{"formula": "barium iridium rhodium phosphide (BaIrRhP2)", "sg": "I-4m2", "case": "(100) surface, 3.9-Å-thick slab", "xc": "HSE06 hybrid DFT", "remark": "doubtful: the cells may differ in a second way, such as a distortion that only some of them made, so their differences needn't come from the stated change", "WF [eV]": 4.42}